Computed values

crystal & system & functional & instantaneous E_k of Br in the surface-normal direction at 14.8 fs [eV] & instantaneous E_k of Br in the surface-normal direction at 28.3 fs [eV] & instantaneous E_k of Br in the surface-normal direction at 43.3 fs [eV] & instantaneous E_k of Br in the surface-normal direction at 61.3 fs [eV] & instantaneous E_k of Br in the surface-normal direction at 79.3 fs [eV] & instantaneous E_k of Br in the surface-normal direction at 98.8 fs [eV] \\
\hline
aminated monoclinic HfO2(001), with 3.8 bridging NH2 and 3.8 bridging OH per nm², then modified (NH2 replaced by Br: 2.8 per nm²) & recoil ejection of Br from the surface, kick along the outward normal to the Br atom, which has 2 Br-Hf bonds to the surface and lies 0.15 Å below the highest atom, 1.06 nm² cell at 0 K, one trajectory after a recoil of 5.984 eV & r²SCAN molecular dynamics & 5.41 & 4.67 & 3.97 & 3.35 & 2.90 & 2.52 \\